DFT results

When ZnO in the P63mc structure containing 8.8×10²⁰ cerium impurities per cubic centimeter on 2.08% of the zinc lattice positions (periodic array of neutral dopants, undoped r2SCAN lattice, site symmetry m, no SOC) is calculated with r2SCAN (remark: not checked against measurements; another form is close in energy, and other methods may prefer it; the relaxation didn't fully converge), the mean energy of the third-lowest majority-spin Ce f level in the conduction band (above the valence band edge) is 3.95 eV, the bottom of the third-lowest majority-spin Ce f level in the conduction band (above the valence band edge) is 3.83 eV, the top of the third-lowest majority-spin Ce f level in the conduction band (above the valence band edge) is 4.06 eV, the filling of the third-lowest majority-spin Ce f level in the conduction band is 0.0 % and the share on Ce of the third-lowest majority-spin Ce f level in the conduction band is 81 %.